| Crystal | Symmetry | System | Theory | Result |
|---|---|---|---|---|
| BaV2(P2O7)2 | P-1 | (01-1) surface, ending in O (out of VO) over V (out of VO) and O | r²SCAN+U | moment within spheres of topmost atoms (V) 1.44 μB |
| Co2F7K3(311) slab | C2 | KF-terminated, with Co and 2 F beneath | r²SCAN+U | moment within spheres of topmost atoms (Co) 2.53 μB |
| Ni(110) slab | - | terminated by a half-occupied layer of Ni, with Ni beneath | r2SCAN | moment within spheres of topmost atoms (Ni) 0.84 μB |
| C4H14MnN8O6(010) slab | P-1 | terminated by O (out of HO), with H (out of HO) and H beneath | r²SCAN+rVV10 | moment within spheres of topmost atoms (Mn) 4.18 μB |
| wilkmanite (Ni3Se4) | C2/m | (001) surface, ending in Se over Ni | r2SCAN | moment within spheres of topmost atoms (Ni) 0.10 μB |
| C12La21Mn8Sn7(110) slab | Fm-3m | terminated by 2 Sn, with 2 La and 5 La beneath | r2SCAN | moment within spheres of topmost atoms (Mn) 2.83 μB |
| C6FeMn2N6(10-11) slab | P-31m | terminated by a half-occupied layer of N, with C, a half-occupied layer of N and MnC beneath | r2SCAN | moment within spheres of topmost atoms (Mn) 3.92 μB |
| CoC4N6 | Pnnm | (100) surface, ending in N (out of 3 N) over half a plane of C, 2 N (out of 3 N) and Co | r2SCAN | moment within spheres of topmost atoms (Co) 2.51 μB |